B3LYP-D4/C-PCM with no outer waters gives [Ge(C2O4)2(H2O)2] dissolved in water (octahedral, singlet, ligand bound by 4 carboxyl O; ligand, in any protonation state: oxalate) a minimum Ge–O_carboxyl bond distance of 1.865 Å, a longest Ge–O coordination bond length to a carboxyl donor atom of 1.886 Å and a r(Ge–O_water) of 1.984 Å.